Q: What does HSE give for the (001) surface plane of monoclinic KNO2 (potassium nitrite) in P2_1/c (t_film = 10.1 Å)?
A: The calculated energy gap is 4.46 eV.

Task: estimate the GGA-PBEsol result for a neutral Sb-on-Te antisite in Sb3Te2 in R-3m (65-atom cell).
Answer: electronic density of states near the Fermi level (within about 0.4 eV) 0.506 states/eV per atom